Computed values

InBBi2 (R3m) (on the lattice of InBSb2) was studied in PBEsol, where its theoretical band gap equals 0.0 eV.